Relaxed structures from a DFT study of an O vacancy holding one H in amorphous In-Ga-Sn-Zn oxide (In:Ga:Sn:Zn = 2:1:1:2)

They can include metastable forms and reference structures, such as a clean host or a free molecule. Learned potentials proposed many of the starting structures, and made any amorphous part.

A periodic cell (Ga10HIn20O84Sn10Zn20, charge +1), relaxed in r2SCAN:
145
Lattice="12.2113 0 0 0 12.2113 0 0 0 12.2113" pbc="T T T"
O 1.771 7.012 0.082
O 0.749 10.869 0.131
Zn 10.181 2.462 0.198
Zn 8.309 0.23 0.47
O 3.673 9.213 0.488
O 5.013 2.252 0.614
In 5.955 6.284 0.571
Zn 6.853 3.087 0.752
Sn 1.512 0.417 0.909
O 5.602 11.316 0.996
O 8.673 10.742 1.121
In 10.871 10.776 1.106
O 8.357 2.027 1.37
O 6.26 8.36 1.36
In 9.035 5.445 1.535
Zn 1.855 9.633 1.473
O 11.317 3.063 1.637
O 12.101 8.925 1.574
Ga 12.169 4.695 1.688
Ga 2.528 6.582 1.729
O 8.982 7.844 1.674
O 6.917 4.819 1.77
O 4.338 6.269 1.912
O 2.009 2.038 2.004
O 10.934 5.9 2.33
O 12.173 0.081 2.401
O 1.603 5.19 2.434
O 2.406 11.338 2.389
In 4.015 2.195 2.481
Zn 4.358 11.213 2.51
In 7.898 9.578 2.565
O 2.615 8.182 2.742
In 4.923 7.928 3.017
In 10.87 7.972 2.985
O 10.035 10.082 3.233
In 11.993 2.062 3.272
Sn 8.495 2.166 3.382
O 8.977 4.12 3.507
O 4.625 0.593 3.641
O 4.033 3.9 3.638
O 5.063 9.815 3.622
O 6.523 2.601 3.664
O 7.851 0.176 3.792
In 6.017 4.656 3.855
O 10.188 1.329 4.088
O 6.369 6.723 4.104
In 2.034 4.048 4.227
O 12.144 4.008 4.174
In 1.204 11.791 4.248
O 9.624 6.982 4.42
O 0.271 8.343 4.421
Ga 2.124 8.406 4.517
Sn 9.707 11.576 4.512
O 7.638 9.27 4.616
O 1.395 1.768 4.711
In 10.414 5.001 4.859
Ga 7.933 7.481 4.878
Sn 6.11 1 4.955
O 2.469 10.321 5.152
O 11.56 11.327 5.317
Zn 4.579 10.264 5.369
O 7.802 1.765 5.967
O 6.028 4.517 6.048
O 5.899 11.495 6.035
O 2.538 3.872 6.295
Zn 2.992 6.941 6.251
O 8.934 11.231 6.336
In 12.012 8.123 6.379
O 4.949 1.81 6.462
O 11.323 6.115 6.5
Zn 7.319 10.078 6.489
O 9.276 4.479 6.623
O 1.327 0.151 6.742
O 7.846 7.265 6.705
Sn 1.422 2.2 6.79
Zn 7.562 3.545 6.769
Zn 4.436 3.614 6.955
Zn 6.304 6.18 6.979
O 4.028 9.4 7.079
Ga 2.372 10.764 7.082
Ga 8.544 0.602 7.242
H 4.29 8.438 7.162
O 12.106 3.392 7.257
O 4.512 6.883 7.42
O 1.424 7.008 7.429
In 11.6 11.499 7.444
O 0.924 9.67 7.496
Zn 5.274 0.354 7.704
O 10.246 1.104 7.726
Zn 0.466 5.24 7.669
In 9.576 6.59 7.711
O 10.517 8.525 7.68
In 10.193 3.212 8.19
O 3.597 11.667 8.222
O 6.663 9.75 8.299
O 7.162 0.363 8.474
O 1.97 2.243 8.749
O 8.045 3.209 8.717
O 4.517 4.346 8.828
Ga 1.551 8.199 8.841
O 6.708 6.231 9.03
Zn 4.575 9.892 8.982
O 10.388 10.984 9.121
O 9.867 5.202 9.314
Zn 7.162 8.194 9.297
O 0.686 11.821 9.35
Sn 4.656 6.334 9.394
Ga 10.532 9.165 9.493
O 0.364 5.13 9.657
O 9.082 7.945 9.703
O 2.628 9.461 9.71
In 2.585 0.533 9.766
Zn 7.164 1.892 9.785
O 2.664 6.75 9.817
Zn 7.169 11.038 9.79
O 0.117 8.529 10.027
O 4.643 1.604 10.062
O 10.936 2.537 10.114
In 7.944 4.877 10.224
In 11.185 0.416 10.328
O 5.06 8.162 10.342
In 0.773 3.064 10.359
Zn 1.028 10.314 10.531
O 5.229 10.952 10.539
Sn 4.511 3.532 10.696
Ga 10.897 5.236 10.93
O 6.57 3.467 11.033
Ga 1.688 5.596 11.008
O 2.588 3.926 11.129
O 7.121 0.557 11.207
Zn 3.097 8.216 11.196
O 7.392 9.406 11.166
O 4.758 5.502 11.282
O 0.749 1.309 11.467
O 10.42 9.505 11.529
Sn 5.132 0.447 11.744
O 3.127 0.165 11.813
O 7.774 6.414 11.791
O 10.564 6.811 11.811
Sn 8.941 8.138 11.804
O 9.468 4.267 11.919
O 0.195 4.738 12.033
Zn 12.013 8.057 12.033
Sn 5.551 9.577 12.053
O 10.26 0.456 12.173

A periodic cell (Ga10HIn20O84Sn10Zn20, charge +1), relaxed in HSE06:
145
Lattice="12.2113 0 0 0 12.2113 0 0 0 12.2113" pbc="T T T"
O 1.777 6.998 0.082
O 0.743 10.885 0.145
Zn 10.199 2.455 0.226
Zn 8.303 0.226 0.456
O 3.684 9.204 0.481
O 5.024 2.236 0.615
In 5.972 6.28 0.572
Zn 6.856 3.09 0.745
Sn 1.505 0.431 0.917
O 5.574 11.318 0.982
In 10.871 10.773 1.09
O 8.704 10.773 1.174
O 8.359 2.027 1.371
O 6.265 8.363 1.369
Zn 1.859 9.64 1.475
In 9.058 5.41 1.56
O 8.997 7.829 1.642
O 12.075 8.94 1.573
O 11.342 3.067 1.652
Ga 12.189 4.695 1.674
Ga 2.531 6.576 1.731
O 6.937 4.825 1.771
O 4.346 6.288 1.898
O 2.036 2.025 2.022
O 10.959 5.917 2.276
O 12.171 0.098 2.409
O 1.616 5.175 2.434
O 2.398 11.35 2.38
In 4.03 2.186 2.466
In 7.957 9.527 2.548
Zn 4.358 11.212 2.521
O 2.583 8.171 2.734
In 4.94 7.917 3.016
In 10.883 7.957 2.985
In 11.969 2.071 3.295
O 10.03 10.061 3.277
Sn 8.5 2.165 3.369
O 9.035 4.095 3.484
O 4.669 0.607 3.617
O 4.033 3.889 3.614
O 4.951 9.781 3.643
O 6.553 2.619 3.685
O 7.859 0.197 3.803
In 5.997 4.644 3.864
O 10.177 1.324 4.077
O 6.354 6.693 4.102
In 2.035 4.005 4.205
O 12.15 4.013 4.193
In 1.178 11.799 4.221
O 9.604 6.933 4.362
O 0.254 8.344 4.44
Ga 2.111 8.423 4.506
Sn 9.71 11.582 4.51
O 7.59 9.221 4.574
O 1.354 1.744 4.723
Sn 6.133 0.997 4.944
In 10.416 4.985 4.888
Ga 7.93 7.447 4.861
O 2.429 10.366 5.167
O 11.555 11.361 5.323
Zn 4.547 10.272 5.387
O 7.798 1.75 5.976
O 5.905 11.486 6.004
O 6.035 4.511 6.05
O 2.551 3.816 6.257
Zn 2.992 6.994 6.279
O 8.924 11.224 6.315
O 4.976 1.797 6.442
In 12.017 8.138 6.397
O 11.295 6.142 6.51
Zn 7.314 10.07 6.471
O 9.294 4.447 6.621
O 7.868 7.227 6.682
O 1.295 0.19 6.802
Sn 1.398 2.216 6.797
Zn 7.572 3.53 6.767
Zn 4.443 3.595 6.945
Zn 6.304 6.174 6.989
O 4.007 9.389 7.079
Ga 2.338 10.797 7.081
Ga 8.542 0.589 7.234
O 12.1 3.409 7.25
H 4.313 8.447 7.17
O 4.52 6.889 7.435
O 1.407 7.029 7.446
In 11.596 11.536 7.448
O 0.913 9.694 7.513
Zn 5.294 0.332 7.667
O 10.239 1.105 7.694
Zn 0.428 5.263 7.689
In 9.576 6.612 7.735
O 10.53 8.528 7.698
In 10.192 3.201 8.186
O 3.599 11.669 8.198
O 6.653 9.743 8.294
O 7.168 0.354 8.472
O 8.054 3.204 8.727
O 1.959 2.26 8.754
O 4.52 4.35 8.829
Ga 1.545 8.218 8.853
O 6.705 6.224 9.03
Zn 4.557 9.885 8.986
O 10.442 11.006 9.132
O 9.856 5.206 9.312
Zn 7.136 8.198 9.327
Sn 4.661 6.331 9.396
O 0.724 11.858 9.399
Ga 10.54 9.184 9.503
In 2.619 0.556 9.726
O 0.361 5.125 9.667
O 9.072 7.971 9.692
O 2.634 9.453 9.72
Zn 7.154 1.885 9.782
O 2.673 6.743 9.816
Zn 7.141 11.033 9.789
O 0.124 8.557 10.042
O 4.646 1.619 10.069
O 10.963 2.532 10.079
In 7.942 4.872 10.217
O 5.072 8.152 10.34
In 11.22 0.43 10.355
In 0.784 3.061 10.379
Zn 1.052 10.333 10.543
O 5.215 10.946 10.548
Sn 4.519 3.544 10.684
Ga 10.899 5.224 10.925
O 6.568 3.472 11.027
Ga 1.693 5.594 11.002
O 2.603 3.93 11.118
O 7.095 0.551 11.21
Zn 3.112 8.197 11.196
O 7.387 9.402 11.196
O 4.777 5.501 11.279
O 0.686 1.36 11.547
O 10.395 9.502 11.527
Sn 5.113 0.447 11.74
O 3.103 0.208 11.784
O 7.766 6.412 11.766
O 10.571 6.815 11.763
Sn 8.945 8.111 11.783
O 9.481 4.266 11.929
O 0.204 4.728 12.024
Zn 12.004 8.058 12.036
Sn 5.552 9.58 12.064
O 10.247 0.453 12.162

A periodic cell (Ga10HIn20O84Sn10Zn20, charge +1), relaxed in r2SCAN:
145
Lattice="12.2113 0 0 0 12.2113 0 0 0 12.2113" pbc="T T T"
O 1.832 6.947 0.029
Zn 10.225 2.496 0.09
O 0.808 10.943 0.092
Zn 8.395 0.242 0.467
In 5.916 6.36 0.498
O 3.614 9.246 0.508
O 5.07 2.224 0.621
Zn 6.882 3.147 0.722
Sn 1.482 0.525 0.878
In 10.992 10.869 0.852
Zn 1.798 9.546 1.244
O 5.532 11.234 1.177
O 8.37 2.056 1.331
In 9.032 5.497 1.446
O 6.294 8.345 1.397
O 11.446 3.025 1.484
O 9.102 7.862 1.516
O 11.971 9.01 1.479
Ga -0.001 4.703 1.588
Ga 2.609 6.52 1.723
O 9.098 11.206 1.695
O 6.918 4.869 1.754
O 4.431 6.363 2.027
O 2.163 1.912 2.104
O 10.961 5.917 2.224
O 12.185 0.18 2.319
O 1.686 5.047 2.3
In 8.053 9.54 2.251
In 4.17 2.125 2.522
O 2.244 8.05 2.588
O 2.226 10.923 2.663
Zn 4.231 11.056 2.675
In 10.934 7.998 3.002
In 5.302 7.902 3.203
Sn 8.404 2.11 3.338
In 11.814 2.112 3.257
O 8.979 4.038 3.456
O 6.431 2.528 3.629
O 4.034 3.854 3.637
O 4.598 0.469 3.686
O 9.703 9.667 3.74
In 6.013 4.587 3.839
O 7.707 0.173 3.864
Ga 2.151 9.294 3.904
O 4.159 9.414 3.944
O 10.079 1.254 4.023
O 12.109 4.044 4.048
O 7.069 9.004 3.965
In 2.014 3.945 4.139
O 9.565 6.937 4.318
O 0.381 8.581 4.343
In 1.049 11.964 4.292
O 6.386 6.54 4.427
Sn 9.532 11.494 4.466
O 1.266 1.846 4.711
In 10.391 4.998 4.759
Ga 7.962 7.632 4.829
Sn 6.036 0.965 5.038
O 2.222 10.58 5.256
O 11.406 11.42 5.272
Zn 4.904 9.881 5.659
O 7.747 1.734 6.038
O 6.042 4.394 6.047
H 6.179 8.896 6.154
O 5.786 11.538 6.179
O 2.482 3.903 6.259
O 11.475 6.137 6.292
In 12.137 8.21 6.261
O 8.766 11.171 6.343
O 4.844 1.825 6.486
O 9.295 4.503 6.57
Zn 6.376 6.175 6.675
O 7.965 7.339 6.702
O 1.223 0.24 6.788
Sn 1.414 2.24 6.807
Zn 7.567 3.521 6.824
Zn 7.155 10.16 6.768
Zn 3.295 7.623 6.943
Zn 4.397 3.66 6.965
O 3.692 9.455 7.149
Ga 2.351 10.858 7.105
O 12.087 3.422 7.222
Ga 8.49 0.557 7.293
O 1.514 7.138 7.338
In 11.583 11.464 7.371
Zn 0.604 5.267 7.509
In 9.736 6.5 7.542
O 4.771 6.748 7.521
O 0.862 9.753 7.561
O 10.672 8.386 7.686
Zn 5.191 0.464 7.824
O 10.197 1.075 7.818
In 10.207 3.23 8.14
O 3.528 11.754 8.338
O 7.137 0.306 8.563
O 6.525 9.728 8.586
O 2.001 2.284 8.742
O 8.114 3.149 8.727
Zn 7.293 8.02 8.763
Ga 1.509 8.275 8.845
O 4.584 4.251 8.866
O 6.83 6.14 9.022
Zn 4.482 10.007 8.962
O 10.335 10.939 8.984
O 9.91 5.221 9.233
Ga 10.554 9.162 9.439
O 0.63 11.852 9.356
O 0.46 5.201 9.526
Sn 4.819 6.221 9.463
O 9.014 8.069 9.632
O 2.807 6.734 9.733
Zn 7.205 1.83 9.833
O 2.657 9.428 9.778
In 2.51 0.595 9.882
Zn 7.169 10.971 10
In 11.053 0.485 10.065
O 4.627 1.495 10.135
O 10.963 2.616 10.071
O 0.13 8.561 10.064
In 8.008 4.826 10.219
In 0.785 3.131 10.289
Zn 1.039 10.354 10.489
O 5.179 10.888 10.648
Sn 4.526 3.422 10.716
Ga 10.949 5.264 10.819
O 5.188 7.864 10.844
Ga 1.78 5.6 10.905
O 6.628 3.38 10.994
O 2.603 3.9 11.102
Zn 3.168 8.138 11.214
O 7.116 0.468 11.296
O 4.793 5.327 11.331
O 0.866 1.366 11.38
O 10.362 9.577 11.435
O 10.579 6.85 11.636
O 7.513 9.661 11.604
Sn 8.928 8.125 11.669
O 7.812 6.382 11.799
O 3.135 0.128 11.949
Sn 5.132 0.368 11.86
O 9.509 4.29 11.851
O 0.208 4.765 11.915
O 10.265 0.508 11.959
Zn 12.034 7.999 12.028
Sn 5.515 9.526 12.134

A periodic cell (Ga10HIn20O84Sn10Zn20, charge +1), relaxed in HSE06:
145
Lattice="12.2113 0 0 0 12.2113 0 0 0 12.2113" pbc="T T T"
O 1.814 6.918 0.017
Zn 10.21 2.48 0.196
O 0.775 10.996 0.164
O 3.544 9.228 0.396
Zn 8.371 0.234 0.463
In 5.939 6.373 0.505
O 5.078 2.204 0.581
Zn 6.903 3.148 0.731
Sn 1.449 0.587 0.885
In 10.956 10.846 0.859
O 5.441 11.216 1.146
Zn 1.796 9.55 1.256
O 8.372 2.041 1.363
In 9.045 5.535 1.395
O 6.274 8.373 1.417
O 11.947 8.999 1.448
O 11.454 3.039 1.548
O 9.096 7.863 1.489
Ga 0.01 4.706 1.588
Ga 2.609 6.536 1.724
O 9.064 11.171 1.678
O 6.959 4.881 1.762
O 4.434 6.404 2.007
O 2.222 1.911 2.1
O 10.962 5.934 2.162
O 1.687 5.062 2.31
In 8.054 9.51 2.256
O 12.203 0.243 2.358
In 4.213 2.135 2.494
O 2.213 8.054 2.588
O 2.216 10.897 2.673
Zn 4.208 11.055 2.704
In 10.943 7.988 2.979
In 5.319 7.893 3.223
In 11.766 2.154 3.33
Sn 8.397 2.094 3.369
O 8.995 3.989 3.532
O 6.427 2.516 3.602
O 4.054 3.869 3.58
O 4.617 0.48 3.651
O 9.725 9.667 3.714
In 6.031 4.564 3.847
O 7.711 0.156 3.86
Ga 2.147 9.304 3.91
O 4.148 9.384 3.947
O 10.063 1.218 4.018
O 7.097 8.968 3.971
In 2.035 3.92 4.108
O 12.118 4.083 4.092
In 1.022 11.979 4.248
O 9.587 6.92 4.287
O 0.377 8.579 4.345
O 6.397 6.518 4.418
Sn 9.533 11.474 4.462
O 1.232 1.851 4.709
In 10.382 4.994 4.811
Ga 7.986 7.595 4.819
Sn 6.036 0.936 5.006
O 2.221 10.644 5.228
O 11.405 11.41 5.252
Zn 4.857 9.835 5.689
O 7.721 1.735 5.986
O 6.057 4.4 6.046
H 6.147 8.84 6.146
O 5.789 11.501 6.127
O 2.552 3.844 6.2
In 12.059 8.246 6.234
O 11.418 6.192 6.33
O 8.756 11.15 6.321
O 4.878 1.795 6.452
O 9.301 4.518 6.601
Zn 6.351 6.206 6.633
O 7.979 7.332 6.688
Zn 7.144 10.129 6.745
O 1.199 0.305 6.832
Sn 1.405 2.291 6.794
Zn 7.585 3.515 6.817
Zn 4.436 3.618 6.967
O 3.601 9.427 7.131
Ga 2.331 10.91 7.062
Ga 8.481 0.563 7.232
O 12.107 3.491 7.202
Zn 3.252 7.556 7.163
In 11.54 11.595 7.339
O 1.42 7.225 7.429
O 0.785 9.865 7.485
O 10.194 1.12 7.585
Zn 0.508 5.351 7.588
In 9.71 6.54 7.61
O 4.813 6.759 7.597
Zn 5.244 0.431 7.769
O 10.701 8.413 7.751
In 10.221 3.204 8.104
O 3.556 11.755 8.271
O 7.16 0.29 8.529
O 6.488 9.719 8.568
O 1.986 2.315 8.735
O 8.142 3.119 8.718
Zn 7.241 8.015 8.828
Ga 1.301 8.53 8.754
O 4.664 4.175 8.892
Zn 4.454 9.996 8.913
O 10.421 11.064 9.022
O 6.88 6.115 9.065
O 9.925 5.217 9.245
O 0.768 11.847 9.443
Sn 4.887 6.124 9.504
Ga 10.526 9.271 9.48
O 0.465 5.203 9.57
O 8.998 8.131 9.621
O 2.639 9.375 9.726
In 2.59 0.634 9.793
Zn 7.23 1.791 9.824
O 2.931 6.589 9.765
O 11.006 2.554 9.962
Zn 7.125 10.949 10.001
O 4.654 1.473 10.119
O 0.091 8.698 10.119
In 11.231 0.477 10.218
In 8.044 4.775 10.223
In 0.787 3.129 10.299
Zn 1.187 10.39 10.621
O 5.125 10.857 10.638
Sn 4.568 3.373 10.754
Ga 10.973 5.267 10.824
Ga 1.835 5.554 10.906
O 5.231 7.792 10.904
O 6.684 3.33 10.998
O 2.635 3.843 11.104
Zn 3.176 8.056 11.125
O 7.079 0.419 11.292
O 4.877 5.245 11.375
O 10.264 9.641 11.434
O 0.715 1.428 11.47
O 10.583 6.874 11.589
O 7.453 9.62 11.582
Sn 8.916 8.135 11.652
Sn 5.092 0.334 11.838
O 9.547 4.272 11.849
O 7.844 6.369 11.807
O 3.074 0.212 11.878
O 0.22 4.735 11.922
O 10.25 0.513 12.009
Zn 12.082 7.934 12.033
Sn 5.47 9.499 12.128
